Calculated properties

1. fluorinated β-Ga2O3(010) with 11.6 F/nm², top Ga atom (originally bonded to 3 F and 2 O) carrying 2 dmae (the surface has 2 F fewer; dmae = 2-dimethylaminoethoxide), 1.37 nm² cell: r²SCAN+rVV10 (remark: a state may be metastable; the surface is metastable, as it has a lower form) net Bader charge on the Ga atom 2.03 e, combined Bader charge of the ligands -0.92 e, outward shift of the Ga atom 0.00 angstrom, shortest surface bond of the Ga atom 1.85 angstrom, number of unbroken bonds between the Ga atom and the surface 3
2. GaF3(01-12) carrying one additional GaF3 formula unit, added Ga atom (originally bonded to 6 F) carrying 1 CH3 (the surface has 1 F fewer), 2.01 nm² cell: r²SCAN+rVV10 net Bader charge on the Ga atom 1.83 e, combined Bader charge of the ligands -0.25 e, outward shift of the Ga atom 0.17 angstrom, shortest surface bond of the Ga atom 1.94 angstrom, number of unbroken bonds between the Ga atom and the surface 4